Computed values

diffusion of the pair of substitutional C and a vacancy on Si sites along the (131) twin boundary in C54 TiSi2, a < b < c by RPBE (remark: not checked against measurements) => point-defect segregation energy from bulk TiSi2 (negative if exothermic) -1.58 eV
diffusion of the Ti vacancy along the coincidence interface of C54 TiSi2(001) with Si-terminated 3C-SiC(111), matched at 3:7 surface cells, rotated by 10.7°, SiC strained by 1.6% and 1%, with a the shortest axis and c the longest by r2SCAN (remark: this method missed its lab check; an idealized interface) => point-defect segregation energy from bulk TiSi2 (negative if exothermic) -2.17 eV